First-principles data

## GaMn₄V₂Ti (I4/mmm)
r²SCAN results
volumetric mass density: 6.88 g/cm3
E_hull (compound itself excluded from the hull): 22 meV per atom
crystal binding energy relative to isolated atoms: 3.96 eV atom⁻¹
D(EF): 0.30 per eV per atom

## AgBi2SbO6 (P-1)
r2SCAN+rVV10 results
volumetric mass density: 8.42 g/cm3
E_hull (compound itself excluded from the hull): 38 meV per atom
crystal binding energy relative to isolated atoms: 4.10 eV atom⁻¹

## Mn₄Ti₅ (C2/m)
r²SCAN results
volumetric mass density: 5.86 g/cm3
E_hull (compound itself excluded from the hull): 26 meV per atom
crystal binding energy relative to isolated atoms: 4.12 eV atom⁻¹
D(EF): 0.78 per eV per atom

## NiMg₂LiO₄ (C2/m)
r2SCAN+U results
volumetric mass density: 4.18 g/cm3
E_hull (compound itself excluded from the hull): 1 meV per atom